First-principles data

Crystal, Symmetry, System, Method, Remark, Static dielectric constant, experiment
Ba2BiTaO6, R-3, -, r²SCAN, doubtful: two programs disagree under PBEsol, 115.2, -
wolframite-type MgWO4, #13, -0.8% biaxial strain parallel to (001), r²SCAN, -, 13.3, "unstrained MgWO4 (P2/c): static permittivity 18 (298 K, component eps11, 5-500 kHz)"
MgCd2SeTe2, #8, -, GGA-PBEsol, doubtful, 10.2, -
Ag4OSe, P4mm, -, r2SCAN+D3(BJ), doubtful: it relaxed to a cell whose proportions differ from the given one's by over 8%, 11.2, -
Cs3KH4O4, #1, -, GGA-PBEsol, doubtful: it relaxed to a cell whose proportions differ from the given one's by over 8%, 12.1, -
Cs2Rb2BeAsP, #160, -, r²SCAN, -, 8.5, -
PNS, #24, -, GGA-PBEsol, -, 8.8, -
Cs5AgO2Te, P4/mmm, -, GGA-PBEsol, doubtful, 11.1, -
BaSrAlNbO6, F-43m, -, GGA-PBEsol, -, 26.9, -
ordered Cs0.25K0.75H, #139, -, r2SCAN+D3(BJ), -, 10.2, -
Mg2AgAlS4, #121, -, r2SCAN+D3(BJ), -, 6.8, -
RbCaIrH6, #216, -, N12, -, 15.7, -
Sr2AlTaO6, #148, using the Ca2AlTaO6 cell parameters, GGA-PBEsol, -, 19.2, "unstrained Sr(Al0.5Ta0.5)O3 (alloy, perovskite, Fm-3m): static permittivity 12 (ceramic, microwave frequency)"
moganite (SiO2), C2/c, +1.5% biaxial strain in the (010) plane, GGA-PBEsol, -, 4.5, "unstrained SiO2 (amorphous, fused silica): static permittivity 3.78"
K2BaTa2O7, #139, using the K2SrTa2O7 cell parameters, GGA-PBEsol, -, 32.3, -
RbKZnO2, #107, -, r²SCAN, -, 6.6, -